| Formula | Symmetry | Case | Functional | Remark | Result |
|---|---|---|---|---|---|
| hydrogenated a-SiCN containing 21 atom % H (Si<sub>46</sub>N<sub>32</sub>C<sub>26</sub>H<sub>28</sub> supercell) | - | one Ar atom, energetically preferred site in one glass model, centered 2.22 Å from the nearest atom of the unperturbed network, closest approach Ar–H at 2.26 Å, guest at rest | r2SCAN+rVV10 | the glass is a bond-switching model | Bader topological charge of Ar -0.02 e; maximum host-atom displacement 0.23 Å; energy cost of deforming the glass 0.05 eV |
| amorphous HfO2 with 6.7 F per nm² | - | reaction Hf(CH3)2* + F* + CH4(g) → Hf(CH3)3* + HF(g) at a top Hf atom (originally bonded to 5 F and 1 O), 1.19 nm² cell | ωB97M-V//r2SCAN+rVV10 | not checked against measurements; a state may be metastable; one patch of a glass that a learned potential made; the surface is metastable, as it has a lower form | ligand uptake energy (negative = exothermic) 2.70 eV |
| amorphous In-Ga-Zn oxide (In:Ga:Zn = 2:2:1) | - | 28 Ga atoms, defect-free, quenched sample 2 | DFT-r2SCAN | not checked against measurements; a learned potential made the glass | average initial-state chemical shift in Ga 1s binding energy for the 21 sites that are 4-fold coordinated by oxygen, referenced to the mean over all gallium sites 0.03 eV; average initial-state chemical shift in Ga 1s binding energy for the 7 sites that are 5-fold coordinated by oxygen, referenced to the mean over all gallium sites -0.09 eV |
| gas-phase dissociation Ge(allyl)Cl3 → GeCl3 + allyl | - | - | B2GP-PLYP-D3(BJ)//ωB97X-D3(BJ) | not checked against measurements | 0 K bond dissociation energy 2.74 eV |
| the reactant complex of the gas-phase abstraction AlF3 + SiH3 → AlF2 + SiH3F | - | doublet | ωB97X-D3(BJ) | - | ΔS(298 K, 1 bar) relative to separated reactants -119.7 J/(mol K); Al–Si distance for the extra bond between the two reactants 2.78 Å; MBO(Al–Si) for the additional bond between reactants 1 and 2 0.33; Hirshfeld charge of the first reactant fragment -0.25 e; net unpaired spin population on the atoms from the first reactant 0.30 |
| interstitial O<sub>2</sub> in amorphous In-Ga-O (In:Ga = 1:2) | - | at the edge of a void, settling at charge 0 as a triplet O<sub>2</sub> molecule attached by a 2.26 Å O–Ga bond, the remaining O having zero metal coordination | HISS | a learned potential made the glass; not checked against measurements, and a related check on crystals missed; one site in one model | E<sub>c</sub> − ε(2−/0) 1.26 eV; E<sub>c</sub> − ε(−/0) 1.69 eV; E<sub>c</sub> − ε(2−/−) 0.83 eV |
| bare, unpassivated (0001) surface of the α polymorph of Al<sub>2</sub>O<sub>3</sub> | - | I atom (bonded to Al of the surface; one of 2 alike) of reacted SiH2I2 (split into SiH (on O), H (on Al) and 2 × I (on Al)), 0.73 nm⁻² coverage | r2SCAN ΔSCF on r2SCAN+rVV10 geometries | not checked against measurements; other products may be lower | I 3d5/2 core-level shift (CLS) from the line of I bound to Si in gas-phase SiH<sub>2</sub>I<sub>2</sub> -3.00 eV; initial-state component of the I 3d5/2 binding energy shift with respect to I bound to Si in gaseous SiH<sub>2</sub>I<sub>2</sub> -2.29 eV; I 3d5/2 core-level shift minus its initial-state part, relative to I bonded to Si in gas-phase SiH<sub>2</sub>I<sub>2</sub> -0.71 eV |
| Mo at the [1-100](11-21) STGB in hcp Ru (tilt axis [1-100], boundary plane (11-21)) | - | solute on the Ru site 0.7 Å away from the interface plane, boundary area of 0.84 nm² per solute atom | DFT-r2SCAN | this method missed its lab check | solute binding energy relative to a substitutional site in bulk Ru, negative if bound -0.16 eV |
| cubic copper | Fm-3m | Fe_Cu at the (111) CTB | DFT-r2SCAN | an electronic state is unsure | μ(Fe) at the nearest site to the fault plane 2.97 Bohr magnetons; local magnetic moment on Fe in the bulk-like region away from the fault 2.96 Bohr magnetons |
| vacuum-separated ZrO<sub>2</sub> (100) slab containing 6 cation layers and constructed from the monoclinic structure (space group P21/c) | - | each face with 2 extra O in peroxide form per 28 Å² surface cell | r2SCAN on r2SCAN+rVV10 geometries | not checked against measurements | surface energy per unit area (mean of both faces, relative to the crystal and free O2 at 0 K) 2.09 J m⁻²; formation energy relative to monoclinic P21/c bulk and gas-phase O<sub>2</sub> at 0 K 601.5 meV per cation; peroxide formation energy per added O, referenced to the clean slab and O<sub>2</sub> (negative = exothermic) 0.309 eV; absolute electrostatic potential energy difference between the vacuum regions on either side of the slab 0.01 eV |
| amorphous Si<sub>3</sub>N<sub>4</sub> with 4.3 NH<sub>2</sub> and 4.3 NH per 100 Å² of surface | - | tricarbonyl(trimethylenemethane)ruthenium adsorbed, 1.16 nm² surface unit cell | r2SCAN+rVV10 | one patch of a glass that a learned potential made; the slab has a lower form | difference in cell dipole moment, after minus before adsorption (positive if its positive end points outward) -0.26 e Å; ZPE correction to E<sub>ads</sub> 0.02 eV; adsorption entropy from harmonic vibrational frequencies at 250 °C and 1 bar -174 J/(mol K) |
| gaseous butylphosphonic acid (BuPO3H2) | - | O atom (bonded to H and P; one of 2 alike), isolated molecular species | r2SCAN+rVV10 | - | bonded O–H distance 0.96 Å; bonded O–P distance 1.60 Å |
| Pca2_1 Hf<sub>0.5</sub>Zr<sub>0.5</sub>O<sub>2</sub> (001) slab in vacuum (12 cation layers) | - | polarization along c, alternating Hf and Zr planes, 1×2 supercell, 1 O²⁻ moved from the negative to the positive surface per 53 Å² cell | r2SCAN+rVV10 | not checked against measurements | average Bader charge on the cations of cation plane 1, counting from the surface with positive polarization charge 2.58 e; average Bader charge on the cations of cation plane 2, counting from the surface with positive polarization charge 2.66 e; average Bader charge on the cations of cation plane 3, counting from the surface with positive polarization charge 2.67 e; average Bader charge on the cations of cation plane 4, counting from the surface with positive polarization charge 2.67 e; average Bader charge on the cations of cation plane 5, counting from the surface with positive polarization charge 2.67 e; average Bader charge on the cations of cation plane 6, counting from the surface with positive polarization charge 2.67 e |
| gaseous SiCpMe3⁺ | - | doublet, cation of: (cyclopentadienyl)trimethylsilane | ωB97X-D3(BJ) | - | zero point energy (ZPE) 5.315 eV |
| hexagonal vanadium nitride | P-6m2 | vacancy-mediated Co diffusion, replacing vanadium, with a vanadium-site vacancy as its partner | HSE06 on r2SCAN geometries | not checked against measurements; a hybrid on so coarse a k-mesh is unreliable in a metal; activation energies built on it missed their lab check | barrier to migration parallel to the (001) plane 2.13 eV |
| bare Mo(110) | - | surface Mo atom (bonded to 10 Mo, and to O and S of the adsorbate; 0.2 Å above the adsorbate-free surface's top heavy atom) beside reacted SOCl2 (split into S (on Mo), O (on Mo) and 2 × Cl (on Mo)), coverage 0.89 per nm² | r2SCAN+rVV10 | other products may be lower | lower end of the Mo–Mo bond-length range 2.67 Å; longest Mo–Mo bond length 3.18 Å; substrate–adsorbate bond distance d(Mo–O) 2.05 Å; substrate–adsorbate bond distance d(Mo–S) 2.76 Å |